{"formula": "Ti4Si2CN", "sg": "P-3m1, #164", "xc": "r2SCAN-L", "density of states within about 0.2 eV of the Fermi level [states/eV per atom]": 0.414}
{"formula": "RbNa2Bi", "sg": "Fm-3m", "xc": "HSE06 hybrid DFT", "density [g/cm³]": 4.381, "mean distance to the nearest neighbour [Å]": 3.473, "lattice constant a [Å]": 5.672, "lattice constant c [Å]": 13.89, "mean distance from the Bi site to its 6 nearest neighbours [Å]": 3.473}
{"formula": "BaRuIn3", "sg": "Pm-3m", "xc": "HSE06 hybrid DFT", "volume [Å³/atom]": 27.7}
{"formula": "CuYMgAsP", "sg": "Cm, #8", "xc": "HSE06 hybrid DFT", "remark": "doubtful", "mean electron effective mass [m_e]": 0.45}
{"formula": "GaAl2P2N", "sg": "Imm2", "xc": "r2SCAN meta-GGA", "density [g/cm³]": 3.293, "mean distance to the nearest neighbour [Å]": 2.168, "lattice constant a [Å]": 3.613, "lattice constant b [Å]": 3.667, "lattice constant c [Å]": 15.20, "mean distance from the N site to its 4 nearest neighbours [Å]": 2.047}
{"formula": "Zr2Ge", "sg": "P4/nmm, #129", "xc": "vdW-DF2", "bulk modulus [GPa]": 100}
{"formula": "TiGe", "sg": "P63/mmc", "xc": "DFT (PBEsol)", "lowest optical phonon at the zone centre (negative if imaginary) [cm⁻¹]": 156.7}
{"formula": "strontium zincate (SrZnO2)", "sg": "R-3m, #166", "xc": "rigid-ion Morse (force field)", "remark": "doubtful: it relaxed to a cell whose proportions differ from the given one's by over 8%", "lowest optical phonon at the zone centre (negative if imaginary) [cm⁻¹]": -81.83}
{"formula": "Sn3C3Pb2", "sg": "R3m, #160", "xc": "r2SCAN meta-GGA", "formation energy [eV/atom]": 0.76}
{"formula": "Cd5Sn3Se8", "sg": "R-3m", "xc": "r2SCAN meta-GGA", "volume [Å³/atom]": 24.6}
{"formula": "AgCu3Au4Sc4", "sg": "I4mm, #107", "xc": "PET-MAD-S 1.6 (machine-learned potential)", "transverse speed of sound in a polycrystal [km/s]": 2.037, "elastic Debye temperature [K]": 263.2}
{"formula": "Co4LuY3C4", "sg": "I-42m, #121", "xc": "DFT (PBEsol)", "bulk modulus [GPa]": 152}